Simulation summary

Crystal & Symmetry & Case & Theory & Remark & Result \\
\hline
GaLiTe$_2$ & R3m & - & r²SCAN+rVV10 & - & density of states within about 0.2 eV of the Fermi level 0.404 states/eV per atom; mean Fermi velocity 6.111 10⁵ m/s \\
SiC & P-6m2 & - & GGA-PBEsol & - & density of states within about 0.2 eV of the Fermi level 0.281 states/eV per atom; mean Fermi velocity 10.87 10⁵ m/s \\
LuIn3 & Pm-3m & on the lattice of LaIn3 & vdW-DF-cx & doubtful & density of states within about 0.2 eV of the Fermi level 0.409 states/eV per atom; mean Fermi velocity 8.121 10⁵ m/s \\
SnZrSe$_4$ & P2/m & - & GGA-PBE & doubtful: the k-mesh, or the interpolation on it, may be too coarse & density of states within about 0.2 eV of the Fermi level 0.232 states/eV per atom \\
Ge2SiC & P-4m2 & -1% biaxial strain in the (001) plane & revPBE+D3(BJ) & - & density of states within about 0.2 eV of the Fermi level 0.047 states/eV per atom; energy relative to the unstrained cell 2.130 meV/atom; mean in-plane stress, positive in tension -2.134 GPa \\
RhHfGe & P-62m & +2% uniaxial strain along [0001], other dimensions held & r²SCAN & - & density of states within about 0.2 eV of the Fermi level 0.537 states/eV per atom; uniaxial stress, positive in tension 5.161 GPa \\
Sn$_2$AuCo$_2$Cu & P-3m1 & - & r²SCAN & - & density of states within about 0.2 eV of the Fermi level 0.684 states/eV per atom \\
Al$_2$Cu & P-3m1 & - & GGA-PBEsol & - & density of states within about 0.2 eV of the Fermi level 0.244 states/eV per atom; Drude plasma energy (mean over directions) 7.562 eV; Drude plasma energy (in the basal plane) 8.263 eV; Drude plasma energy (along c) 5.918 eV; resistivity times mean free path, ρλ (mean over directions) 10.18 10⁻¹⁶ Ω m²; resistivity times mean free path, ρλ (in the basal plane) 8.997 10⁻¹⁶ Ω m² \\
Ni$_3$PtGeSi$_3$ & Pm & - & r²SCAN & - & density of states within about 0.2 eV of the Fermi level 0.272 states/eV per atom \\
alpha-WP$_2$ & - & +1% biaxial strain in the (010) plane & GGA-PBEsol & - & density of states within about 0.2 eV of the Fermi level 0.279 states/eV per atom; energy relative to the unstrained cell 4.507 meV/atom; mean in-plane stress, positive in tension 4.901 GPa \\
ZrTiSe4 & I-4m2 & +3% biaxial strain in the (001) plane & GFN1-xTB (tight binding) & - & density of states within about 0.2 eV of the Fermi level 0.566 states/eV per atom; energy relative to the unstrained cell 22.70 meV/atom; mean in-plane stress, positive in tension 4.775 GPa \\
Pb$_3$Cu$_3$VTi & P4mm & - & MS2 & - & density of states within about 0.2 eV of the Fermi level 0.608 states/eV per atom; spin polarisation near the Fermi level 38.27 %; largest spin moment on one atom 2.140 μB \\
Ni$_4$GeSi$_3$ & Pm & - & r²SCAN & - & density of states within about 0.2 eV of the Fermi level 0.284 states/eV per atom \\
Ag$_3$Li & Cmmm & on the lattice of AuAg3 & revPBE & - & density of states within about 0.2 eV of the Fermi level 0.328 states/eV per atom; mean Fermi velocity 10.33 10⁵ m/s \\
ReMoSe$_4$ & P-6m2 & at 1.5 GPa & r²SCAN+D3(BJ) & - & density of states within about 0.2 eV of the Fermi level 0.591 states/eV per atom \\
NiCo$_2$Fe$_2$ & I4mm & +1.2% shear strain between [110] and [001] & GGA-PBEsol & - & density of states within about 0.2 eV of the Fermi level 1.254 states/eV per atom; spin polarisation near the Fermi level -73.94 %; largest spin moment on one atom 2.552 μB; energy relative to the unstrained cell 0.683 meV/atom; shear stress 1.685 GPa \\